DFT results

Formula  Symmetry  Method  Remark  Energy of mixing from ReCoSi and CuCoSi in the P-62m structure [meV/atom]
CuRe$_2$Co$_3$Si$_3$  Amm2, No. 38  r2SCAN  doubtful: the cell and its end members may not have kept one structure  86.11